Computed values

Calculations on an M-phase (P21/c) Hf0.5Zr0.5O2 (001) film with 6 layers of metal ions and vacuum on both sides (Hf and Zr in alternate planes, 2×1 cell, bare, doped with 1 Si for Hf per 53 Å² cell, dopants in the second cation layer at the face with the lower vacuum level before doping) with LDA on r2SCAN+rVV10 geometries (remark: the same calculation in r2SCAN+rVV10 missed its lab check) yield an E_seg (vs. middle of the slab, negative = favorable) of 0.043 eV per Si.